Calculated properties

| Formula | Symmetry | Theory | Absorption of a small sphere in water (400 to 700 nm) [μm²/μm³] | Absorption of a small sphere in water (700 to 1350 nm) [μm²/μm³] |
|---|---|---|---|---|
| LaMgPt₂Ge₂ | P3̄m1, no. 164 | r²SCAN | 20 | 7.2 |
| NiAuIn2 | P-3m1 | r²SCAN | 16 | 4.3 |
| Mo₂P₃ | P6̄m2, no. 187 | r²SCAN | 7.6 | 3.2 |
| BaCaAu₂ | Amm2, no. 38 | r²SCAN | 30 | 9.5 |
| Mg₂Pd₃Cu | P4/mmm, no. 123 | r²SCAN | 24 | 4.7 |
| IrIn | C2/m, no. 12 | r²SCAN | 19 | 5.6 |
| Ag₂Zn₂Ga | P4/mbm, no. 127 | r²SCAN | 7.8 | 1.6 |
| Nb₄InC₂Se | P6̄m2, no. 187 | r²SCAN | 14 | 5.8 |
| LaCu₂GaSi | I4mm, no. 107 | r²SCAN | 18 | 7.5 |
| Y₄Pt₂Zn | R3̄m, no. 166 | r²SCAN | 31 | 6.6 |
| YMg2Rh | Cmcm | r²SCAN | 20 | 6.2 |
| Sc11Ag4Al9 | Cmmm | r²SCAN | 16 | 4.6 |
| Hf₂NiSi₃ | Fmmm, no. 69 | r²SCAN | 10 | 4.9 |
| LaCuAuSi2 | I-4m2 | r²SCAN | 14 | 6.5 |
| Y₃ScPd₂ | Immm, no. 71 | r²SCAN | 24 | 6.4 |
| La₆Os₂PtBr₃ | C2/m, no. 12 | r²SCAN+rVV10 | 11 | 8.4 |
| uranium(III) nitride | R3̄m, no. 166 | r²SCAN | 20 | 7.7 |
| KRh₂As₂ | I4/mmm, no. 139 | r²SCAN | 14 | 8.1 |
| PuGa2 | P6/mmm | r²SCAN | 12 | 5.2 |
| Sc₅SnTe₅ | C2/m, no. 12 | r²SCAN+rVV10 | 13 | 5.3 |
| TiTa₂AlC₂ | P6₃/mmc, no. 194 | r²SCAN | 11 | 4.8 |
| LuThPd₂ | Amm2, no. 38 | r²SCAN | 20 | 6.8 |
| low-temperature phase manganese bismuthide | - | r²SCAN | 19 | 7.6 |
| YbAuCd | Pnma | r²SCAN | 21 | 4.5 |